Calculated properties

- Mg8Sn3Ge (Pm-3m, cubic): PET-OMAD-S (machine-learned potential) bulk modulus 40 GPa
- CaIrCuZn (R3m, rhombohedral): r2SCAN meta-GGA bulk modulus 73 GPa
- Ba2CuSi (R3m, rhombohedral): DFT (PBEsol) bulk modulus 13 GPa
- TiNbGeC (P6_3mc, hexagonal): DFT (PBEsol) bulk modulus 187 GPa
- Cu2InAuSn2 (P-4m2, tetragonal): HISS bulk modulus 79 GPa
- ZrIrPtNi (Pmmm): DFT (PBEsol) bulk modulus 244 GPa
- Sc3Hf2AlRh6 (Immm, orthorhombic): SevenNet-l3i5 (machine-learned potential) (remark: doubtful: it relaxed to a cell whose proportions differ from the given one's by over 8%) bulk modulus 161 GPa
- Ti6AgAu (Pm-3, cubic): HISS bulk modulus 148 GPa
- ZnSc2SeS3 (Cm, monoclinic): SevenNet-0 (machine-learned potential) bulk modulus 31 GPa
- LaIrSiN (P4/nmm, tetragonal): DFT (PBEsol) bulk modulus 175 GPa
- NbTi3Si4 (Pm, monoclinic): DFT (PBEsol) bulk modulus 167 GPa
- In2AsPSe6Te2 (P1): DFT (PBEsol) bulk modulus 22 GPa
- Ta2ZrTiN4 (P3m1, trigonal): PET-OMAD-S (machine-learned potential) bulk modulus 276 GPa
- CaAl2Si2O8 (P-3, trigonal): rigid-ion Morse (force field) bulk modulus 112 GPa; vs lab value: CaAl2Si2O8 (anorthite, P-1): bulk modulus 80 GPa (single crystal, high-pressure X-ray diffraction)
- YRu (P63/mmc): HSE03 bulk modulus 106 GPa
- NaAlSe2 (C2, monoclinic): DFT (PBEsol) bulk modulus 11 GPa
- CsTl2NbSe4 (I-42m, tetragonal): DFT (PBEsol) bulk modulus 19 GPa
- Hf4GaPbAs6 (I-42m, tetragonal): r2SCAN meta-GGA bulk modulus 110 GPa
- Ba2Nb2Se2OF2 (I4/mmm, tetragonal): DFT (PBEsol) bulk modulus 84 GPa
- Cd2ZnSeTeS (Cc, monoclinic): DFT (PBEsol) bulk modulus 54 GPa
- NaLaTi2O6 (C2/m, monoclinic): SevenNet-0 (machine-learned potential) bulk modulus 65 GPa
- ZrTa2Nb2 (C2/m, monoclinic): PET-OMAD-S (machine-learned potential) bulk modulus 139 GPa
- Hg2Zn3S2Te3 (Imm2, orthorhombic): Stillinger-Weber (force field) bulk modulus 67 GPa
- Sr2N2H (C2/c): HSE06 hybrid DFT bulk modulus 41 GPa